Computed values

At the GGA-PBEsol level, the (101) RhIn$_{2}$ surface (I4/mcm, tetragonal) (6.4 Å slab) (remark: doubtful: the cells may differ in a second way, such as a distortion that only some of them made, so their differences needn't come from the stated change) shows a density of states N(E) averaged over approximately E$_{F}$ ± 0.2 eV of 0.586 states/eV per atom. At the GGA-PBEsol level, a (110) film of Sr2Ir (about 8 Å thick) shows a density of states N(E) averaged over approximately E$_{F}$ ± 0.2 eV of 0.867 states/eV per atom.